Mo(CO)6 adsorbed on a full inhibitor layer of 1,3-dimethylimidazol-2-ylidene (bound by IMe + H* → C5H9N2*; 0.7 per nm²) on amorphous SiO2 with 4.1 OH/nm² (1.45 nm² cell) was studied in rev-vdW-DF2//r2SCAN+rVV10 (remark: not checked against measurements; one patch of a glass that a learned potential made; the slab has a lower form), where its E_ads of the molecule (negative = bound) equals -0.52 eV.
Within r2SCAN+rVV10, tris(tert-butoxy)(hydroxy)silane adsorbed on pristine Mo(110) (1.12 nm² cell) (remark: crowded by its periodic images; the adsorbed molecule has a nearly broken bond) is found to have an E_ads of the molecule (negative = bound) of -1.94 eV.
Within r2SCAN+rVV10, (cyclopentadienyl)tris(dimethylamido)hafnium adsorbed on a full inhibitor layer of 2,2,6,6-tetramethyl-3,5-heptanedione (enol) (bound by Hthd → C11H19O2* + ½ H2; 1.3 per nm²), less one molecule per cell, on bare W(110) (1.48 nm² cell) (remark: not checked against measurements) is found to have an E_ads of the molecule (negative = bound) of -2.82 eV.
Within r2SCAN+rVV10, HfCl4 adsorbed on a full inhibitor layer of pyrrole (bound by pyrrole → C4H4N* + ½ H2; 4.0 per nm²), less one molecule per cell, on pristine Cu(111) (1.48 nm² cell) (remark: not checked against measurements; the inhibitors move aside, over an unknown barrier) is found to have an E_ads of the molecule (negative = bound) of -2.13 eV.